With r2SCAN, we obtain for the Si vacancy near the interface of a SiO2 layer on 4H-SiC(1-100) (2.8 Å past interface 1 into 4H-SiC, position bonded to 4 carbon atoms) (remark: one site in one model; the same calculation in HSE06 missed its lab check) a spacing of the (q/q−1) and (q+1/q) charge transition levels, U_eff = ε(q/q−1) − ε(q+1/q), at q = -2 of 0.66 eV and a spacing of the (q/q−1) and (q+1/q) charge transition levels, U_eff = ε(q/q−1) − ε(q+1/q), at q = -3 of 0.60 eV.